Calculated properties

α-quartz SiO2 [P3221], Al on Si's site next to interstitial H, charge 0, C1 symmetry, local vibrational mode: the only one, mainly a stretch of O-H
functional: r²SCAN
change in harmonic wavenumber upon deuteration at the defect's H site: -957.1 cm⁻¹
harmonic H/D frequency ratio with the defect's H replaced by D: 1.374
¹⁶O → ¹⁸O isotope shift of the harmonic frequency for an O atom 0.98 Å from the defect H atom: -11.4 cm⁻¹

NH3 adsorbed on clean tetragonal W2N(001) (β-Mo2N type), molecular adsorption, coverage 0.68 nm⁻²
functional: rev-vdW-DF2
remark: the same calculation in r2SCAN+rVV10 missed its lab check; the surface is metastable, as it has a lower form
energy of adsorption, negative when adsorption is favorable: -1.47 eV

Ru(10-11) with adsorbed CH2CCHC
functional: RPBE//rev-vdW-DF2
remark: the same calculation in rev-vdW-DF2 missed its lab check
formation energy w.r.t. CH4(g) + H2(g): 4.45 eV

hydrogen interstitial defect in amorphous In-Ga-Zn oxide of metal composition In:Ga:Zn = 4:2:3, mean value over the sites
functional: HSE06 (relaxed in HSE06)
remark: a learned potential made the glass; not checked against measurements; only 10 of 24 sites gave a value; a larger cell would probably lower r2SCAN's barrier at most sites
lowest single-hop barrier from metal-bound H to hydroxyl, charge state -1: 1.17 eV